First-principles data

With r²SCAN shifted to the HSE06 gap, we obtain for Bi2BrNdO4 (P4/mmm) (remark: 4f levels left out) a theoretical onset above band gap of 0.91 eV, an onset of direct absorption at 10 per μm of 4.15 eV, a direct absorption at 589 nm of 0.00 per μm and an efficiency of an ideal solar cell 0.5 μm thick by direct absorption of 3.2 %.
With r²SCAN+rVV10 shifted to the HSE06 gap, we obtain for Ba4SbAsI2 (P2/m) a theoretical onset above band gap of 0.16 eV, an onset of direct absorption at 10 per μm of 2.36 eV, a direct absorption at 589 nm of 8.2 per μm and an efficiency of an ideal solar cell 0.5 μm thick by direct absorption of 28.1 %.
Calculations on AuCeRbS3 (Cmcm) with r²SCAN+rVV10 shifted to the HSE06 gap yield a theoretical onset above band gap of 0.27 eV, an onset of direct absorption at 10 per μm of 2.15 eV, a direct absorption at 589 nm of 5.0 per μm and an efficiency of an ideal solar cell 0.5 μm thick by direct absorption of 19.1 %.
With r²SCAN shifted to the HSE06 gap+SOC, we obtain for BiGeS3Tl (P21/m) a theoretical onset above band gap of 0.41 eV, an onset of direct absorption at 10 per μm of 1.79 eV, a direct absorption at 589 nm of 23 per μm and an efficiency of an ideal solar cell 0.5 μm thick by direct absorption of 17.6 %.